First-principles data

Ag3Al, (11-20)-oriented film, ~9 Å thick / HSE12s / density of states within about 0.2 eV of the Fermi level 0.272 states/eV per atom
trigonal TlNO2 in P3121 / PBEsol / elastic constant C33 42.45 GPa / elastic constant C44 8.81 GPa / Poisson's ratio (Hill average) 0.330 / longitudinal speed of sound in a polycrystal 2.478 km/s / transverse speed of sound in a polycrystal 1.248 km/s / elastic Debye temperature 165.7 K